Simulation summary

Task: estimate the GGA-PBEsol result for the (11-20) face of YGaSe2 (R-3m) (6.0 Å slab).
Answer: γ_surf 0.81 J m⁻²

Q: What does GGA-PBEsol give for Ta4Ir (I4/m)?
A: The D(E) averaged from about 0.2 eV below to about 0.2 eV above EF is 0.587 states/eV per atom.

Q: What does WC give for Nb replacing Sc in NiAs-type ScTe (P6_3/mmc) (site fraction 1/24)?
A: The D(E) averaged from about 0.4 eV below to about 0.4 eV above EF is 0.820 states/eV per atom.

Task: estimate the GGA-PBEsol result for a neutral Nb vacancy defect in VNbO4 (Pmma) (vs. pure elements, 24 atoms/cell).
Answer: formation energy 2.75 eV

Q: What does HSE give for a neutral As vacancy (next to 3 Al and 1 In) in InAl5N4As2 (R3) (48-atom cell)?
A: The computed largest gap near EF is 1.075 eV, the computed energy of the lowest unoccupied state relative to the highest occupied state is 1.075 eV, the total spin moment per cell is 1 Bohr magnetons and the maximum local spin moment is 0.296 Bohr magnetons.

Q: What does r2SCAN+rVV10 give for Ti4CoPd (P4/mmm)?
A: The total magnetic moment per atom is 0.10 Bohr magnetons per atom.

Q: What does WC give for the (110) face of V2MoMn (F-43m) (4.2 Å slab)?
A: The work function is 4.18 eV.

Task: estimate the SG4 result for ThZrTiO6 (Cm).
Answer: directionally averaged hole effective mass (harmonic mean) 1.509 m₀ and energy of mixing ΔE_mix (reference states: ThTi2O6 and ThZr2O6, both in space group C2/m) 11.65 meV/atom

Task: estimate the r2SCAN+rVV10 result for Se replacing S (next to 3 Cd and 1 Mn) in Cd4MnS5 (I-4) (site fraction 1/15).
Answer: computed largest gap near EF 1.139 eV and computed energy of the lowest unoccupied state relative to the highest occupied state 1.139 eV

Q: What does GGA-PBEsol give for a (11-20)-cut slab of Ca2SF2 (thickness: approx. 10 Å, indexing: ordered cell, substitution: Pb for outermost Ca)?
A: The average distance from each atom to its closest neighbor is 2.374 angstrom, the distance between the outermost atomic planes is 8.014 angstrom and the nearest-neighbour distance from a substitution site to the rest of the slab is 2.371 angstrom.

Q: What does DFT-LDA give for Y3Cu (P4/mmm)?
A: The D(E) averaged from about 0.4 eV below to about 0.4 eV above EF is 1.357 states/eV per atom.

Q: What does GGA-PBEsol give for the (010) face of MgPd6Ag5 (Cmmm) (18.0 Å slab)?
A: The D(E) averaged from about 0.2 eV below to about 0.2 eV above EF is 0.502 states/eV per atom.